PBEsol on HSE06 geometries gives a N_O-Cu_i pair in monoclinic hafnium(IV) oxide (P2_1/c, No. 14) (charge +1, spin 1/2, on the O site with 3 Hf at a mean 2.08 Å, about C1 symmetry, nucleus: Hf with 6 O at 2.05 to 2.23 Å and 1 N at 2.14 Å, 2.9 Å from the atom with the most spin) (remark: hardly checked against measurements for such a metal; the isotropic part lacks core polarization) a Hf-177 isotropic HFCC of -6.08 MHz and a dipolar ¹⁷⁷Hf hyperfine coupling constant T (A∥ = a_iso + 2T) of -0.18 MHz.

HSE06 predicts that a C_O-Sr_Hf pair in hafnium zirconate (HfZrO4) (Pc, No. 7) (polar orthorhombic phase, Hf and Zr in alternate (001) planes, charge -1, spin 1/2, on the O site with 2 Hf and 1 Zr at a mean 2.11 Å, about C1 symmetry, nucleus: Hf with 7 O at 1.99 to 2.60 Å and 1 C at 2.17 Å, 2.17 Å from the atom with the most spin) (remark: the isotropic part lacks core polarization) has a Hf-177 isotropic HFCC of 7.21 MHz and a dipolar ¹⁷⁷Hf hyperfine coupling constant T (A∥ = a_iso + 2T) of 3.36 MHz.